- Cu₃AgGe₂S₆ (P1): DFT-r2SCAN mean distance from Ag to its 4 nearest neighbours 2.506 Å